First-principles data

With HSE06-D3(BJ)//r2SCAN+rVV10, we obtain for the reaction O-H* + TiCp(NMe2)3 → O-Ti(C5H5)(NMe2)2* + HNMe2 (first ligand exchange) on α-cristobalite SiO2(101) with a single-silanol surface concentration of 4.9 × 10¹⁴ cm⁻² (1.63 nm² cell) (remark: the saddle covers only a later part of the step) a computed gap of the thin slab with its surface states (at the transition state) of 3.83 eV.